r²SCAN gives Al₃ScAsS₃ (space group Immm) (remark: doubtful: the cell and its end members may not have kept one structure) an energy of mixing ΔE_mix (reference states: Sc₄AsS₃ and Al₄AsS₃, both in space group I4/mmm) of 91.80 meV atom⁻¹.